{"formula": "ScGe2SbSe5", "sg": "No. 156", "case": "biaxially strained by -2.25% in the (0001) plane", "xc": "r²SCANh", "calculated band-gap energy [eV]": 0.73}